Crystal, Space group, Case, Functional, Remark, Result
Cu2O(100) with 5.6 bridging OH per nm² (a model of copper's native oxide), -, "reaction O-H* + MoCl5 → O-MoCl4* + HCl at a full inhibitor layer of aniline (bound by aniline + OH* → C6H6N* + H2O; 4.2 per nm²), less one molecule per cell,, 1.43 nm² cell, gas at 10 Pa", transition-state theory on HSE06-D3(BJ)//r2SCAN+rVV10, "not checked against measurements; an unconfirmed saddle; its electronic state is in doubt; the adsorbed precursor is ionized, so this holds only at about one per cell; with estimated vibrations", "log10 of the net rate per site in s⁻¹, ignoring competing reactions (250 °C) 0.4; log10 of the net rate per site in s⁻¹, ignoring competing reactions (400 °C) 2.8; log10 of the net rate per site in s⁻¹, ignoring competing reactions (550 °C) 3.3"
aqueous [GeF4(OH)2]²⁻, -, "octahedral, singlet", ωB97M-V/SMD//B3LYP-D4 with no outer waters, -, HOMO energy -10.311 eV; LUMO energy (may be a diffuse state) 0.906 eV; continuum solvation energy -902.8 kJ/mol; dipole moment (about the center of mass) 3.77 D
α-quartz silicon dioxide, -, "Mg_Si–As_Si complex, charge 0, spin 1/2, about C1 symmetry, nucleus: O with 1 Si at 1.61 Å and 1 Mg at 1.87 Å, 2.57 Å from the atom with the most spin", DD-PBE0 on HSE06 geometries, "HSE06, which gave the structure, may spread the hole too far", isotropic ¹⁷O hyperfine coupling a -48.3 MHz; axial ¹⁷O hyperfine coupling b (A∥ = a + 2b) -49.5 MHz; quadrupole coupling eQVzz/h of ¹⁷O -4.71 MHz; net spin on the atom (in its Voronoi cell) 0.299 electrons
wurtzite CdS, P63mc, "Y on Cd's site, with the pure elements as reservoirs", HSE06 hybrid DFT, a hybrid suits this metal reservoir poorly; not checked against measurements, formation energy with Fermi level in mid gap -3.41 eV; most stable charge with Fermi level in mid gap 1 e; formation energy with Fermi level at valence band top (charge +1) -4.52 eV
interstitial Li in a-SiCN:H with 39 at.% H, -, "+1 charge state, Fermi level at the middle of the gap, averaged over supercells using the most stable site in each", r2SCAN meta-GGA, not checked against measurements; the glass is a bond-switching model; the glass settled further in some cells, solution energy (against bulk Li) -0.51 eV; solution energy (against a free Li atom) -2.09 eV
zinc-blende aluminium phosphide, -, "Sb_Al, uncharged defects, concentration 1×10^20 cm^-3", r2SCAN + T-matrix and Boltzmann transport, this method missed its lab check, mean phonon-defect scattering rate (1 THz) 8.7 ns⁻¹; mean phonon-defect scattering rate (1.5 THz) 940 ns⁻¹; mean phonon-defect scattering rate (2 THz) 120 ns⁻¹; mean phonon-defect scattering rate (3 THz) 150 ns⁻¹; mean phonon-defect scattering rate (4 THz) 130 ns⁻¹; mean phonon-defect scattering rate (6 THz) 91 ns⁻¹
Cu(iPr-amd) adsorbed on Al-terminated θ-CuAl2(001), -, "iPr-amd: N,N'-diisopropylacetamidinate", RPBE//rev-vdW-DF2, the same calculation in rev-vdW-DF2 missed its lab check, "adsorption energy (negative if bound) -2.87 eV; formation energy (against Cu(s), CH4(g), NH3(g) and H2(g)) 7.99 eV"
gaseous SiF3(NH3)⁻, -, "in loosely held pieces, anion of: amminetrifluorosilicon", ωB97M-V//ωB97X-D3(BJ), -, ground-state spin multiplicity 1
"F2/β-Ga2O3(010) adsorption system, bare surface", -, "coverage 0.73 per nm², reacted: split into 2 × F (on Ga), 1 F-F bond opened", r2SCAN+rVV10, "the program warned about an electronic state; the gap nearly closes, so it's sensitive to the cell and method; the surface is metastable, as it has a lower form", shortest bond from adsorbate F to surface Ga 1.93 Å
"amorphous mixed oxide of indium, gallium and zinc in the atomic proportions 1:1:2", -, "Zn atom (bonded to 4 O; 2.87 Å from the defect) at an O vacancy holding one H (charge -1; as H on metal; the missing O was bonded to 1 In and 2 Zn; nearest metals Zn at 1.9 Å, Zn at 2.3 Å, Zn at 2.9 Å, In at 2.9 Å and Zn at 3.3 Å)", r2SCAN meta-GGA, "not checked against measurements; a learned potential made the glass; it may ionize in a larger cell; metals trap two of the electrons, and in HSE06 such forms are almost never as stable as charge +1; includes a lasting rearrangement of the glass; without the cell's charged background, about 0.2 eV higher per unit of positive charge; with the core hole its sign may differ", initial-state Zn 1s binding-energy shift (relative to its element's mean in the defect-free film) 0.29 eV; initial-state Zn 1s binding-energy shift (relative to the same atom without the defect) 0.42 eV
amorphous HfO2 with an unpassivated surface, -, "reaction Hf(OCH3)2* + CH3OH(g) → Hf(OCH3)3* + H* (on O) at a top Hf atom (originally bonded to 5 O), A = 1.19 nm² per surface cell", ωB97M-V//r2SCAN+rVV10, not checked against measurements; a state may be metastable; one patch of a glass that a learned potential made, reaction energy of the ligand's uptake -1.01 eV
intermediate species in the vapor-phase ligand exchange of CoCl2 with BH3 producing CoHCl and BH2Cl, -, "quartet, with both the old and the new bonds", ωB97X-D3(BJ), -, entropy at 298 K and 1 bar relative to the separated reactants -128.1 J/(mol K); Co-B distance (additional bond between the two reactants) 2.05 Å; Co-B Mayer bond order (additional bond between the two reactants) 0.43; Co-H distance (additional bond between the two reactants) 1.85 Å; Co-H Mayer bond order (additional bond between the two reactants) 0.27; total Hirshfeld charge on the first reactant's atoms 0.10 e
single Cu atom adsorbed on Si(111) with a monolayer of H (one atop each top-layer Si atom), -, -, r2SCAN+rVV10, "this method missed its lab check on metal adatoms; may depend on the cell and k-mesh; one such structure, met by chance", "adsorption energy from the free atom, once it has entered or rearranged the surface -2.229 eV"
rutile germania, -, "N_O, global-minimum configuration found for each charge state", HSE06 hybrid DFT, not checked against measurements, relaxation volume (charge 0) 2.1 Å³
gaseous [MgH2]2, -, -, PBE0-D3(BJ), -, dipole moment 0.03 D; HOMO energy -7.40 eV; computed HOMO-LUMO gap 5.72 eV; zero-point energy 60.9 kJ/mol; standard entropy at 298 K 272 J/(mol K); harmonic wavenumber of the strongest infrared band 1241 cm-1
gaseous HfH(vinyl)3⁺, -, "doublet, rearranged, cation of: hydridotrivinylhafnium", ωB97X-D3(BJ), -, Hirshfeld charge on the Hf atom 0.79 e; Hirshfeld spin population on the Hf atom 0.44
cluster of 2 Ag atoms on TiN(111) where the next N layer is replaced in full by O, -, lowest in energy among the heaped or upright isomers, r2SCAN+rVV10, an idealized termination, shortest Ag-Ag distance within the cluster 2.56 Å; shortest distance to a surface O atom 2.29 Å; net Bader charge on the cluster 0.35 e; net Hirshfeld spin moment on the cluster 0.3 μB; adhesion energy against the free cluster frozen in this shape (positive if bound) 0.78 eV
electron attachment to an isolated Ni(PF3)4 molecule with dissociation into neutral Ni(PF3)3 and the PF3⁻ anion, -, -, ωB97M-V//ωB97X-D3(BJ), not checked against measurements, thermochemical threshold energy at 0 K 1.81 eV
molybdenum (Mo), No. 229, "tensile loading in the [221] direction, uniaxial stress state", GGA-PBEsol, past the first instability in r2SCAN, true tensile stress (at 22.5% tensile strain) 33.8 GPa; true tensile stress (at 23.5% tensile strain) 34.1 GPa; true tensile stress (at 25% tensile strain) 33.7 GPa; true tensile stress (at 27.5% tensile strain) 32.4 GPa
B1 MgO with 4 substitutional Be on the Mg sublattice per 16-formula-unit supercell, -, "one quasi-random cell, (001) film at -2% biaxial strain, space group P1, pseudocubic axes a ≤ b, single domain at 0 K and fixed strain", r2SCAN+rVV10 with PBEsol's Born charges and ε∞, "not checked against measurements; r2SCAN+rVV10 misses the rise in permittivity seen in real (Be,Mg)O films", permittivity between fields of ±1 MV/cm (normal to the film) 11.8; polarization induced by 1 MV/cm (normal to the film) 0.96 μC/cm²; energy density stored at 1 MV/cm (normal to the film) 0.48 J/cm³
isolated neutral H–Ca diatomic system, -, "lowest-lying state found, taken as positive with the positive pole at Ca", scalar-relativistic r2SCAN, -, dipole moment (0.25 Å apart) 0.48 D; dipole moment (0.3 Å apart) 0.27 D; dipole moment (0.35 Å apart) 0.21 D; dipole moment (0.4 Å apart) 0.28 D; dipole moment (0.45 Å apart) 0.44 D; dipole moment (0.5 Å apart) 0.66 D
reaction [Zn(C2O4)(H2O)4](aq) ⇌ [Zn(C2O4)(OH)(H2O)2]⁻(aq) + H2O + H⁺(aq), -, "ligand, in any protonation state: oxalate", PBE0-D3(BJ)/SMD//B3LYP-D4 with no outer waters and a literature proton hydration energy, the same calculation in ωB97M-V/SMD missed its lab check; the method's mean absolute error on like measurements is 4.1 log units, pKa at 25 °C 9.9
amorphous InGaZnO4 of low density (5.53 g/cm³), -, "O atom (bonded to 2 In and 2 Zn; 3.65 Å from the defect) at an O vacancy holding two H (charge 0; as two H on metals; the missing O was bonded to 3 In and 1 Ga; nearest metals Ga at 1.9 Å, In at 2.3 Å, In at 2.4 Å, In at 2.8 Å and In at 3.6 Å)", LAK on r2SCAN geometries, such values missed their lab check; a learned potential made the glass; includes a lasting rearrangement of the glass, quadrupole coupling C_Q of ¹⁷O -1.77 MHz
zinc-blende gallium(III) arsenide, -, "Y_Ga, uncharged defects, concentration 1×10^20 cm^-3", HSE06 (partly with r2SCAN force constants) + T-matrix and Boltzmann transport, "the same calculation in r2SCAN missed its lab check; from a small supercell, whose images affect the defect strongly", lattice thermal conductivity at 300 K (with only the defect's mass change) 44.4 W/(m K); lattice thermal conductivity at 300 K (with only the defect's force-constant change) 23.3 W/(m K)
monoclinic zirconium dioxide, No. 14, "Os_Zr, μ_tot(q = +2) = 2 μB, μ_tot(q = +1) = 3 μB", HSE06 + one-dimensional multiphonon theory, "a lower electronic state was found; the carrier changes its orbital on the way; from an extrapolated curve; other routes probably dominate; depends on where the coupling is taken; such values missed their lab check badly, and real capture can be far faster", direct multiphonon capture cross-section at 300 K (electron capture at charge +2) 6e-23 cm²; direct multiphonon capture cross-section at 150 K (electron capture at charge +2) 7.8e-24 cm²; direct multiphonon capture cross-section at 450 K (electron capture at charge +2) 6.6e-22 cm²; direct multiphonon capture coefficient at 300 K (electron capture at charge +2) 4e-16 cm³/s; activation energy of the capture cross-section near 300 K (electron capture at charge +2) 0.13 eV
4-layer WSe2 with AbA BcB CbC AcA stacking, -, "stacking notation starts at the bottom, capitals mark anions", r2SCAN+rVV10, not checked against measurements, mean electrostatic potential at layer 2's atoms minus layer 1's (from the bottom) -39.8 mV; electron transfer upward from layer 1 to layer 2 1.34 ×10¹² cm⁻²; mean electrostatic potential at layer 3's atoms minus layer 2's (from the bottom) 0.0 mV; electron transfer upward from layer 2 to layer 3 0.00 ×10¹² cm⁻²; mean electrostatic potential at layer 4's atoms minus layer 3's (from the bottom) 39.8 mV; electron transfer upward from layer 3 to layer 4 -1.34 ×10¹² cm⁻²
bare MgO (100) substrate, -, "Al atom (bonded to 3 Cl, and to O of the surface) of intact adsorbed AlCl3, surface concentration Γ = 0.71 nm⁻²", r2SCAN ΔSCF on r2SCAN+rVV10 geometries, "its lab check passed, but had no case like this; its calibration, in a metal, may not carry over", "core-level Al 2p3/2 binding energy (from the vacuum level of the adsorbate-free surface, calibrated to one measured line) 79.32 eV"
"cleavage of iodine from surface-bound TaI2, with TaI and I both staying adsorbed, on Al3Ta(110) terminated by aluminum", -, -, optB88-vdW//rev-vdW-DF2, this method puts whole depositions too far uphill, reaction energy (each species adsorbed separately) 0.50 eV
substitutional H on an O site in amorphous gallium zinc oxide (Ga/Zn = 1/5), -, -, HISS, a learned potential made the glass; not checked against measurements, "standard deviation over sites of the reaction energy per H of filling the vacancy from H2 gas (charge 0 when empty and +1 when filled, Fermi level at the conduction band minimum) 0.28 eV; standard deviation over sites of the reaction energy per H of filling the vacancy from H2 gas (charge +2 when empty and +1 when filled, Fermi level at the conduction band minimum) 0.55 eV"
hydroxylated α-Al2O3(0001) (15.3 bridging OH/nm²), -, "surface O atom (bonded to H and 2 Al, and to Ti of the adsorbate; donating 2 H bonds to O; level with the adsorbate-free surface's top heavy atom; O-Al 1.89 to 2.00 Å, O-adsorbate Ti 2.12 Å) beside the adsorbed product of the step O-H* + TiCl4 → O-TiCl3* + HCl, surface concentration Γ = 0.73 nm⁻²", PBEsol ΔSCF on r2SCAN+rVV10 geometries, "its lab check passed, but had no case like this; the product may have lower forms", "core-level O 1s binding energy (from the vacuum level of the adsorbate-free surface, calibrated to one measured line) 536.10 eV; core-level O 1s binding-energy shift (relative to the substrate's own line) 1.76 eV"
clean Pt(111), -, "reaction C5H14NSi* + H2O → SiMe3(NMe2) + OH* at a full inhibitor layer of (dimethylamino)trimethylsilane (bound by SiMe3(NMe2) → SiC5H14N* + ½ H2; 1.8 per nm²), supercell area 1.67 nm², p_gas = 10 Pa", transition-state theory on rev-vdW-DF2//r2SCAN+rVV10, r2SCAN+rVV10 missed its lab check on layers' densities and losses, Arrhenius activation energy of the reaction from the adsorbed state (250 °C) 1.32 eV; log10 of the rate constant of the reaction from the adsorbed state in s⁻¹ (250 °C) -1.5; log10 of the reverse rate constant in s⁻¹ (250 °C) 6.1; Arrhenius activation energy of desorption of the gaseous product (250 °C) 0.86 eV; log10 of the rate constant of desorption of the gaseous product in s⁻¹ (250 °C) 10.6; log10 of the reaction probability per collision (250 °C) -14.4
gas-phase reaction InCl2(NC4H8) → InCl2 + NC4H8, -, NC4H8: pyrrolidino, a collision-limit estimate on ωB97M(2)//PBE0-D3(BJ), not checked against measurements, log10 of an upper bound on the high-pressure rate constant in s⁻¹ (200 °C) -6.7; log10 of an upper bound on the high-pressure rate constant in s⁻¹ (300 °C) -2.0; log10 of an upper bound on the high-pressure rate constant in s⁻¹ (400 °C) 1.2